DFT results

- BCl$_3$/Cu$_2$O(111), clean surface, not dissociated, surface concentration 0.81E14 cm-2: r2SCAN+rVV10 (remark: the surface is metastable, as it has a lower form) closest bonding distance of adsorbate Cl to surface Cu 2.20 Å, closest bonding distance of adsorbate B to surface O 1.41 Å, largest Δd(B-Cl) on adsorption 0.246 Å
- [AlMe2Cl]2 adsorbed on bare Cu(111), not dissociated, surface concentration 0.67E14 cm-2: r2SCAN+rVV10 (remark: at best metastable, as a reacted form is lower in r2SCAN+rVV10) closest bonding distance of adsorbate Cl to surface Cu 2.72 Å, largest Δd(Al-Cl) on adsorption 0.027 Å